| formula | case | functional | remark | ¹¹⁵In Fermi contact hyperfine coupling [MHz] | ¹¹⁵In A-tensor principal value (smallest by absolute value) [MHz] | ¹¹⁵In hyperfine coupling tensor principal component (intermediate in magnitude) [MHz] | largest-magnitude eigenvalue of the In-115 hyperfine matrix [MHz] |
|---|---|---|---|---|---|---|---|
| low-density amorphous InGaZnO4 (5.53 g/cm³) | In atom (neighbours O at 2.06, 2.06, 2.11, 2.13 and 2.23 Å; H at 2.11 Å; nearest metal Zn at 3.11 Å; 2.11 Å from the defect) at interstitial H (charge 0; as H on metal; nearest metals In at 2.1 Å, In at 2.7 Å, In at 2.8 Å, Zn at 3.0 Å and In at 3.4 Å) | DFT (r2SCAN) | a learned potential made the glass; this method's Ga and In couplings were 30 to 70% too small in two measured radicals; the isotropic part lacks core polarization; this form is never the stable one in HSE06 | -259 | -237 | -268 | -271 |